| Crystal | Space group | Case | Method | Energy relative to the unstrained cell [meV/atom] | Uniaxial stress, positive in tension [GPa] |
|---|---|---|---|---|---|
| w-BN | P63mc | -4.5% uniaxial strain along [11-20] | r²SCAN | 39.84 | -49.37 |